| compound | system | method | remark | polarization induced by 1 MV/cm (normal to the film, in the softer sense) [μC/cm²] | energy density stored at 1 MV/cm (normal to the film, in the softer sense) [J/cm³] |
|---|---|---|---|---|---|
| perovskite SrTiO3 with 1 Ba for Sr in 4 formula units | (110) film at -2% biaxial strain, space group Pmm2, pseudocubic axes a ≤ b, single domain at 0 K and fixed strain | LDA | the same calculation in r2SCAN+rVV10 missed its lab check; functionals disagree on how polar it is; for one orientation of the dopants; seems to include a switch that may be irreversible; the cell is polar, so this may be a frozen ferroelectric's response; r2SCAN+rVV10 missed a lab check of how strain shifts anatase's soft mode; omits the quantum motion that keeps real SrTiO3 non-polar | 34.21 | 7.22 |
| TiO₂ (anatase, 8 f.u. cell, 1 Hf in place of Ti) | (101) film at -2% biaxial strain, space group Cm, the ideal anatase cell's axes, single domain at 0 K and fixed strain | PBEsol | the same calculation in r2SCAN+rVV10 missed its lab check; the cell is polar, so this may be a frozen ferroelectric's response; r2SCAN+rVV10 missed a lab check of how strain shifts anatase's soft mode | 7.87 | 4.19 |
| rutile TiO₂ supercell (16 formula units) containing 1 oxygen vacancy and 2 Al substituting for Ti | lowest arrangement found, (100) film at -1% biaxial strain, space group Cm, the ideal rutile cell's axes, single domain at 0 K and fixed strain | LDA | the same calculation in r2SCAN+rVV10 missed its lab check; the rutile cell can't hold a distortion that may lower it; r2SCAN+rVV10 missed a lab check of how strain shifts anatase's soft mode; undoped rutile TiO2 comes out much too soft | 6.37 | 3.12 |
| MgO:Be (rock salt, 4 Be_Mg in 16 f.u.) | one quasi-random cell, (111) film clamped to the lattice of VN, space group P1, pseudocubic axes a ≤ b ≤ c, single domain at 0 K and fixed strain | PBEsol | not checked against measurements; for one orientation of the dopants; r2SCAN+rVV10 missed a lab check of how strain shifts anatase's soft mode; r2SCAN+rVV10 misses the rise in permittivity seen in real (Be,Mg)O films | 0.86 | 0.43 |
| perovskite SrTiO3 with 1 La for Sr and 1 Al for Ti in 4 formula units | lowest arrangement found, (001) film at -3% biaxial strain, space group P2, pseudocubic axes a ≤ b, single domain at 0 K and fixed strain | LDA | the same calculation in r2SCAN+rVV10 missed its lab check; for one orientation of the dopants; r2SCAN+rVV10 missed a lab check of how strain shifts anatase's soft mode; omits the quantum motion that keeps real SrTiO3 non-polar | 7.27 | 3.50 |
| perovskite KNbO3 | (001) film at -1% biaxial strain, space group P4mm, pseudocubic axes a ≤ b, single domain at 0 K and fixed strain | LDA | the same calculation in r2SCAN+rVV10 missed its lab check; functionals give different space groups; the cell is polar, so this may be a frozen ferroelectric's response; r2SCAN+rVV10 missed a lab check of how strain shifts anatase's soft mode | 2.36 | 1.20 |
| perovskite SrTiO3 with 4 Ca for Sr in 8 formula units | one quasi-random cell, (110) film at +2% biaxial strain, space group P1, pseudocubic axes a ≤ b, single domain at 0 K and fixed strain | r2SCAN+rVV10 with PBEsol's Born charges and ε∞ | this method missed its lab check; the perovskite cell's tilts and polarity may come from its cation order; for one orientation of the dopants; the cell is polar, so this may be a frozen ferroelectric's response; r2SCAN+rVV10 missed a lab check of how strain shifts anatase's soft mode; omits the quantum motion that keeps real SrTiO3 non-polar | 11.46 | 6.31 |
| rutile TiO2 with 2 Al for Ti and 1 O vacancy in 8 formula units | lowest arrangement found, (110) film at +1% biaxial strain, space group Cm, the ideal rutile cell's axes a ≤ b, single domain at 0 K and fixed strain | PBEsol | the same calculation in r2SCAN+rVV10 missed its lab check; r2SCAN+rVV10 missed a lab check of how strain shifts anatase's soft mode; undoped rutile TiO2 comes out much too soft | 3.07 | 1.59 |
| TiO₂ in its rutile form | (101) film strained 25% of the way to the lattice of WO2, space group P1, the ideal rutile cell's axes, single domain at 0 K and fixed strain | r2SCAN+rVV10 with PBEsol's Born charges and ε∞ | this method missed its lab check; its symmetry isn't settled; r2SCAN+rVV10 missed a lab check of how strain shifts anatase's soft mode; undoped rutile TiO2 comes out much too soft | 28.05 | 12.19 |
| rutile-type TiO₂ with 1 substitutional Al on the Ti sublattice and 1 interstitial H per 8-formula-unit cell | lowest-energy config. found, (101) film strained to match RuO₂, s.g. P1, ideal rutile axes, monodomain, 0 K, const. strain | LDA | the same calculation in r2SCAN+rVV10 missed its lab check; for one orientation of the dopants; r2SCAN+rVV10 missed a lab check of how strain shifts anatase's soft mode; undoped rutile TiO2 comes out much too soft | 9.88 | 4.85 |
| perovskite phase of NaTaO₃ | (001) film at -3% biaxial strain, space group Pna21, pseudocubic axes a ≤ b, single domain at 0 K and fixed strain | LDA | the same calculation in r2SCAN+rVV10 missed its lab check; seems to include a switch that may be irreversible; the cell is polar, so this may be a frozen ferroelectric's response; r2SCAN+rVV10 missed a lab check of how strain shifts anatase's soft mode; the soft mode is very sensitive to the pseudopotentials | 35.16 | 3.83 |
| rutile TiO₂ supercell (8 formula units) containing 1 oxygen vacancy and 2 La substituting for Ti | minimum-energy arrangement among those tried, (001) film, biaxial in-plane strain = -2%, P1, ideal rutile coordinate system with a ≤ b, monodomain, strain clamped, T = 0 K | LDA | the same calculation in r2SCAN+rVV10 missed its lab check; the rutile cell is partly reconstructed; r2SCAN+rVV10 missed a lab check of how strain shifts anatase's soft mode; undoped rutile TiO2 comes out much too soft | 2.04 | 1.02 |
| perovskite SrTiO3 with 1 Zr for Ti in 4 formula units | (111) film at 0% biaxial strain, space group P1, pseudocubic axes a ≤ b ≤ c, single domain at 0 K and fixed strain | LDA | the same calculation in r2SCAN+rVV10 missed its lab check; for one orientation of the dopants; seems to include a switch that may be irreversible; the cell is polar, so this may be a frozen ferroelectric's response; r2SCAN+rVV10 missed a lab check of how strain shifts anatase's soft mode; omits the quantum motion that keeps real SrTiO3 non-polar | 18.06 | 5.92 |
| TiO₂ in its rutile form | (111) film strained 50% of the way to the lattice of SnO2, space group Cc, the ideal rutile cell's axes a ≤ b, single domain at 0 K and fixed strain | PBEsol | the same calculation in r2SCAN+rVV10 missed its lab check; the cell is polar, so this may be a frozen ferroelectric's response; r2SCAN+rVV10 missed a lab check of how strain shifts anatase's soft mode; undoped rutile TiO2 comes out much too soft | 28.34 | 9.78 |
| rutile TiO2 with 2 Sc for Ti and 1 O vacancy in 8 formula units | lowest arrangement found, (101) film clamped to the lattice of SnO2, space group P1, the ideal rutile cell's axes, single domain at 0 K and fixed strain | PBEsol | the same calculation in r2SCAN+rVV10 missed its lab check; r2SCAN+rVV10 missed a lab check of how strain shifts anatase's soft mode; undoped rutile TiO2 comes out much too soft | 3.77 | 1.87 |
| perovskite phase of CaTiO₃ | (001)-oriented film under +1% epitaxial strain, P1 symmetry, pseudocubic axes a ≤ b, monodomain at 0 K and fixed strain | r2SCAN+rVV10 with PBEsol's Born charges and ε∞ | this method missed its lab check; functionals disagree on how polar it is; the cell is polar, so this may be a frozen ferroelectric's response; r2SCAN+rVV10 missed a lab check of how strain shifts anatase's soft mode; r2SCAN+rVV10 overestimates undoped CaTiO3's permittivity | 12.28 | 5.64 |
| TiO₂ (anatase, 8 f.u. cell, 1 Zr in place of Ti) | (101) film at +2% biaxial strain, space group P1, the ideal anatase cell's axes, single domain at 0 K and fixed strain | PBEsol | the same calculation in r2SCAN+rVV10 missed its lab check; the cell is polar, so this may be a frozen ferroelectric's response; r2SCAN+rVV10 missed a lab check of how strain shifts anatase's soft mode | 5.03 | 2.49 |
| perovskite phase of SrTiO₃ | (110) film clamped to the lattice of SrRuO3, space group Cc, pseudocubic axes a ≤ b, single domain at 0 K and fixed strain | LDA | the same calculation in r2SCAN+rVV10 missed its lab check; functionals disagree on how polar it is; seems to include a switch that may be irreversible; the cell is polar, so this may be a frozen ferroelectric's response; r2SCAN+rVV10 missed a lab check of how strain shifts anatase's soft mode; omits the quantum motion that keeps real SrTiO3 non-polar | 25.86 | 6.09 |
| perovskite phase of SrTiO₃ | (111) film clamped to the lattice of SrIrO3, space group Cc, pseudocubic axes a ≤ b ≤ c, single domain at 0 K and fixed strain | PBEsol | the same calculation in r2SCAN+rVV10 missed its lab check; functionals disagree on how polar it is; seems to include a switch that may be irreversible; the cell is polar, so this may be a frozen ferroelectric's response; its symmetry isn't settled; r2SCAN+rVV10 missed a lab check of how strain shifts anatase's soft mode; omits the quantum motion that keeps real SrTiO3 non-polar | 39.01 | 5.27 |
| rutile TiO2 with 1 Al for Ti and 1 F for O in 8 formula units | lowest arrangement found, (101) film clamped to the lattice of IrO2, space group P1, the ideal rutile cell's axes, single domain at 0 K and fixed strain | r2SCAN+rVV10 with PBEsol's Born charges and ε∞ | this method missed its lab check; for one orientation of the dopants; r2SCAN+rVV10 missed a lab check of how strain shifts anatase's soft mode; undoped rutile TiO2 comes out much too soft | 8.29 | 4.09 |
| perovskite phase of SrTiO₃ | (111) film clamped to the lattice of BaSnO3, space group Cc, pseudocubic axes a ≤ b ≤ c, single domain at 0 K and fixed strain | PBEsol | the same calculation in r2SCAN+rVV10 missed its lab check; the cell is polar, so this may be a frozen ferroelectric's response; r2SCAN+rVV10 missed a lab check of how strain shifts anatase's soft mode; omits the quantum motion that keeps real SrTiO3 non-polar | 2.85 | 1.43 |
| MgO:Be (rock salt, 4 Be_Mg in 16 f.u.) | one quasi-random cell, (001) film clamped to the lattice of TiN, space group P1, pseudocubic axes a ≤ b, single domain at 0 K and fixed strain | LDA | not checked against measurements; r2SCAN+rVV10 missed a lab check of how strain shifts anatase's soft mode; r2SCAN+rVV10 misses the rise in permittivity seen in real (Be,Mg)O films | 0.73 | 0.37 |
| anatase TiO2 with 1 Sn for Ti in 8 formula units | (101) film at -2% biaxial strain, space group Cm, the ideal anatase cell's axes, single domain at 0 K and fixed strain | r2SCAN+rVV10 with PBEsol's Born charges and ε∞ | this method missed its lab check; r2SCAN+rVV10 missed a lab check of how strain shifts anatase's soft mode | 5.17 | 2.59 |
| rutile TiO2 with 1 Ge for Ti in 8 formula units | (110) film clamped to the lattice of RuO2, space group Cm, the ideal rutile cell's axes a ≤ b, single domain at 0 K and fixed strain | LDA | the same calculation in r2SCAN+rVV10 missed its lab check; for one orientation of the dopants; the cell is polar, so this may be a frozen ferroelectric's response; r2SCAN+rVV10 missed a lab check of how strain shifts anatase's soft mode; undoped rutile TiO2 comes out much too soft | 12.86 | 5.38 |